Q: What does PBEsol+D3(BJ) give for a nanosheet of TeP2O6F2 (space group P-3) (1 layer)?
A: The theoretical VBM–CBM gap is 4.11 eV.

Q: What does r²SCAN+rVV10 give for Cl substituting for Te in NbMoSe3Te (space group P-3m1) (1 in 6)?
A: The length of lattice vector a is 3.417 Å, the lattice constant c is 26.60 Å, the ⟨d⟩ from the doped site to its 3 NNs is 2.520 Å and the relative change in volume per atom is -1.239 %.

Task: estimate the DFT-HSE06 result for the neutral H interstitial (H_i) in Pd5Sn (space group R32) (24-atom cell, Sn-rich) (remark: doubtful: it includes the strain energy of another functional's geometry).
Answer: formation energy E_f -0.18 eV

Q: What does GAM give for a neutral Zr monovacancy (VZr) in ZrTi2N3 (space group P-3m1) (48-atom cell)?
A: The electronic DOS in a window of about ±0.4 eV centered on the Fermi energy is 0.394 states/eV per atom.

Q: What does DFT-r2SCAN give for substitutional Mn on the Ru site (MnRu) (site 4 of 4) in Ru7Rh (space group P-6m2) (3.57% Mn)?
A: The electronic DOS in a window of about ±0.4 eV centered on the Fermi energy is 0.850 states/eV per atom, the electron spin polarization in an energy window around EF is 1.77 %, the total spin moment per cell is 1.655 μ_B and the maximum local spin moment is 3.265 μ_B.

Task: estimate the SG4 result for a neutral Zn monovacancy (VZn) in Ca3Pt7Zn2 (space group C2/m) (36-atom cell, from the pure elements) (remark: doubtful: it includes the strain energy of another functional's geometry).
Answer: formation energy E_f 1.84 eV

Q: What does DFT-PBEsol give for a neutral Ac monovacancy (VAc) (6-fold site) in Ac4CoCl5 (space group C2/m) (30-atom cell, from the pure elements)?
A: The formation energy E_f is 2.97 eV.

Q: What does DFT-PBEsol give for CaPtGe (space group Imm2)?
A: The electronic DOS in a window of about ±0.2 eV centered on the Fermi energy is 0.368 states/eV per atom, the polycrystalline shear modulus in the Voigt-Reuss-Hill approximation is 42.87 GPa, the aggregate Young's modulus Y (VRH) is 112.4 GPa, the Voigt-Reuss-Hill Poisson ratio ν_VRH is 0.311, the vL (polycrystal) is 4.211 km/s and the transverse wave speed cT in a polycrystalline solid is 2.206 km/s.

Task: estimate the TPSS result for a (010) slab of BaMg2S3 (space group Immm) (12.9 Å film).
Answer: theoretical VBM–CBM gap 1.89 eV

Q: What does r²SCAN+SOC give for a neutral Rh-on-Sc antisite defect (RhSc) (14-fold site) in Sc6RhTe2 (space group P31m) (27-atom cell, from the pure elements) (remark: doubtful: it includes the strain energy of another functional's geometry)?
A: The formation energy E_f is 0.09 eV.

Q: What does DFT-HSE06 give for a (100) slab of Hf6FeNi (space group I4/mmm) (4.5 Å film)?
A: The electronic DOS in a window of about ±0.2 eV centered on the Fermi energy is 0.856 states/eV per atom.

Q: What does DFT-PBEsol give for a (110) slab of NbW2Ge2Si4 (space group I4mm) (9.2 Å film)?
A: The electronic DOS in a window of about ±0.2 eV centered on the Fermi energy is 0.604 states/eV per atom.

Task: estimate the PBEsol+SOC result for a (110) slab of RuFe2Al3 (space group P4/mmm) (4.1 Å film).
Answer: net magnetization 0.71 Bohr magnetons per atom

Q: What does DFT-HSE06 give for Sn2GeTe2Se2 (space group C2/m)?
A: The volume per atom is 28.0 Å³ per atom.

Task: estimate the HSE06+D3 result for VSeSN3Cl2 (space group P-1).
Answer: volume per atom 19.8 Å³ per atom

Task: estimate the DFT-PBEsol result for a neutral N monovacancy (VN) (site 5 of 8) in GaAl4B3N8 (space group Cm) (48-atom cell, from the pure elements).
Answer: formation energy E_f 4.85 eV

Task: estimate the DFT-HSE06 result for Ge2Si (space group P-3m1).
Answer: length of lattice vector a 3.958 Å, lattice constant c 9.693 Å, ρ 4.377 g/cm3, mean nearest-neighbor separation 2.415 Å and shortest distance between non-H atoms 2.401 Å

Task: estimate the DFT-r2SCAN result for Zr3Rh2NiGa3 (space group P-62m).
Answer: enthalpy of formation -0.84 eV/atom

Q: What does HSE03 give for a (100) slab of CaAl2Te4 (space group P4/nbm) (12.0 Å film)?
A: The theoretical minimum direct band gap is 2.287 eV.

Q: What does AM05 give for PtHg4Cu3 (space group Pmmm)?
A: The electronic DOS in a window of about ±0.4 eV centered on the Fermi energy is 0.302 states/eV per atom.

Task: estimate the DFT-HSE06 result for a neutral Nb-on-Pd antisite (site 5 of 5) in NbPd14Ag (space group P4/mmm) (32-atom cell).
Answer: electronic DOS in a window of about ±0.4 eV centered on the Fermi energy 0.467 states/eV per atom

Q: What does DFT-PBEsol give for substitutional Zn on the Ag site (ZnAg) in Ag2SeO4 (space group Fddd) (1 in 8) (remark: doubtful: it relaxed to a cell whose proportions differ from the given one's by over 8%)?
A: The energy of substitution is -1.19 eV.

Q: What does rev-vdW-DF2 give for TaO2I (space group Cmcm)?
A: The volume per atom is 19.2 Å³ per atom.

Q: What does DFT-r2SCAN give for a (100) slab of Li4CuNCl2 (space group Immm) (5.4 Å film)?
A: The E_surf is 0.98 J m-2.